Compound; Symmetry; System; Functional; Shortest hydrogen-gold distance [Å]
cubic Au; Fm-3m; H interstitial (H(i)), another low-energy configuration, H with 3 neighboring Au, 1.73 Å from the closest Au site of the perfect crystal; r2SCAN; 1.83